CuPt2SrSi2, (10-10) thin film, film thickness ~11 Å, plane indexed on the ordered lattice, Ni replacing the outermost Pt atoms by r²SCAN (remark: doubtful) => near-Fermi-level density of states (DOS, window half-width ≈ 0.2 eV) 0.364 states/eV per atom
Ta2NbW3 in Cmmm, (010) surface, 20.4 Å film by HSE12 => near-Fermi-level density of states (DOS, window half-width ≈ 0.2 eV) 0.647 states/eV per atom